DFT (r2SCAN) run on Ta2Nb5W5 in C2/m, (100) surface finished: surface energy σ = 3.0 J/m2
r2SCAN+rVV10 run on stannite Cu2HgSnSe4 in #121 finished: equilibrium crystal shape (ECS) elongation = 1, Wulff shape flatness = 1.18, dominant facet family's share of the equilibrium crystal shape (ECS) area = 31 %, average surface energy of the equilibrium crystal shape = 0.498 J/m2, formation energy E_f of 5 nm NPs = -0.224 eV atom⁻¹, equilibrium morphology sphericity = 0.95